Formula; Theory; Remark; Result
MoSi in contact with HfO2; r²SCAN; "a learned potential made the glass; this method failed a lab check: effective work function on HfO₂"; effective work function 4.043 eV
rhombohedral Bi2Se3(0001) covered by rhombohedral CdCN2(01-12); r²SCAN+rVV10; -; "work of separation (WoS) 0.39 J/m2; shortest nearest-neighbour distance across the interface 2.97 Å; interface dipole 0.28 eV"
tetragonal SnO(001) covered by cubic CaF2(110); r²SCAN+rVV10; -; "work of separation (WoS) 0.29 J/m2; shortest nearest-neighbour distance across the interface 3.37 Å; interface dipole 0.10 eV"
cubic InSb(100) covered by monoclinic Y2GeO5(10-1); r²SCAN+rVV10; -; "work of separation (WoS) 0.70 J/m2; shortest nearest-neighbour distance across the interface 2.23 Å; interface dipole -0.86 eV"
MoSeS on Mo0.5W0.5S2; HSE06 with r²SCAN's spin-orbit shift; -; "computed band gap Eg of Mo0.5W0.5S2 2.051 eV; computed band gap Eg of MoSeS 1.938 eV"
Au2Ga/AlAs(001) stack; r²SCAN; -; interface energy per unit area 0.52 J/m2
Sc2Pt on Si(110); r²SCAN; -; interface energy per unit area 0.10 J/m2
VRh3/AlN(10-10) stack; r²SCAN; -; interface energy per unit area 2.33 J/m2
tetragonal HfO2(001) covered by tetragonal Hf3Te2(001); r²SCAN+rVV10; -; "shortest nearest-neighbour distance across the interface 3.45 Å; interface dipole -0.85 eV"
Ta0.8Zr0.2O2.4 on top of SiGe3; dielectric-dependent PBE0; "a learned potential made the glass; this method failed its lab check"; computed energy gap of the insulator 5.563 eV
cubic InP(110)/orthorhombic Si2CN4(100) heterostructure; r²SCAN+rVV10 with HSE06 band edges; -; "valence band offset ΔEv (positive if lower in Si2CN4) 1.12 eV; conduction band offset ΔEc (positive if lower in Si2CN4) -3.27 eV"
α-W(110) covered by rhombohedral LaAlO3(10-14) (distorted by relaxation); r²SCAN+rVV10; "an idealized interface; this method failed its lab check"; "inverse interfacial capacitance density in the optical limit -0.7 m²/F; clamped-ion equivalent oxide thickness change ΔEOT -0.3 Å"